First-principles data

compound & symmetry & case & functional & calculated smallest direct gap [eV] & observed \\
\hline
CdMgTe6Zn4 & P3m1, No. 156 & - & HSEsol & 1.756 & - \\
GaInO3 & Cmc21, No. 36 & ε = +1.5% along [100], all other strain components zero & RS-DDH & 4.078 & unstrained GaInO3 (β-Ga2O3 type, C2/m): band gap = 3.3 eV (approximate) \\
Ba4BrSbTe2 & I4/mmm, No. 139 & - & DD-r2SCANH & 1.708 & - \\
Sc2InAl2N5 & C2/m & +2% biaxial strain in the (001) plane, other dimensions held & HSE06 hybrid DFT & 3.209 & - \\